{"compound": "CuRhO2", "space_group": "P6_3/mmc", "method": "HSE", "a-axis lattice thermal conductivity at 300 K (BTE, HSE06) [W/(m·K)]": 110.15, "κL along b at 300 K (BTE, HSE06) [W/(m·K)]": 110.15, "c-axis lattice thermal conductivity at 300 K from the Boltzmann transport equation with HSE06 [W/(m·K)]": 90.00, "phonon mean free path at 50% cumulative lattice thermal conductivity at 300 K (BTE, HSE06) [nm]": 162.3, "directionally averaged lattice thermal conductivity κL of the isotopically pure crystal at 300 K from the HSE06 phonon BTE [W/(m·K)]": 108.81, "fraction of the scattering of heat-carrying phonons arising from four-phonon (4ph) processes in an HSE06 Boltzmann transport calculation at 300 K [%]": 7.0}
{"compound": "Li4Bi3", "space_group": "Pmmm", "method": "vdW-DF3-opt2", "density [g cm⁻³]": 6.93, "signed distance to the hull of all other phases (positive above) [meV/atom]": 18, "electronic density of states at the Fermi level N(EF) [per eV per atom]": 0.26}